DFT results

| Crystal | Symmetry | Case | measured | Method | Result |
|---|---|---|---|---|---|
| wurtzite MgO | - | uniaxially strained by +0.8% along [0001] | - | DFT (r2SCAN) | energy relative to the unstrained cell 0.142 meV/atom; uniaxial stress, positive in tension 0.524 GPa |
| F11MnTlZr2 | C2/m, no. 12 | - | - | PBE+U | volume 16.9 Å³/atom |
| PtSe2 | - | two-dimensional crystal, ΔL/L0 = +1% along the in-plane direction orthogonal to a shortest lattice vector, other dimensions clamped | - | LAK | energy relative to the unstrained cell 0.998 meV/atom; uniaxial stress, positive in tension 0.810 N/m |
| Sc2InN3 | P-3m1 | +1% biaxial strain in the (10-10) plane | - | DFT (r2SCAN) | lowest optical phonon at the zone centre (negative if imaginary) 74.95 cm⁻¹; mean electronic relative permittivity 8.531; long-wavelength refractive index (mean over directions) 2.921 |
| BiRuO3 | R3c | -3% uniaxial strain along [0001] | - | DFT (PBEsol) | mean transverse strain 0.751 % |
| ferroelectric orthorhombic HfO2 | - | uniaxially strained by +0.8% along [100] | unstrained HfO2 (phase not stated): smallest direct gap 5.9 eV | DFT (PBEsol) | calculated smallest direct gap 4.540 eV |
| SSe7W4 | P3m1, no. 156 | - | - | GFN1-xTB (tight binding) | volume 18.6 Å³/atom |
| Hg2SSe | P3m1, no. 156 | - | - | DFT (PBE) | formation energy -0.18 eV/atom |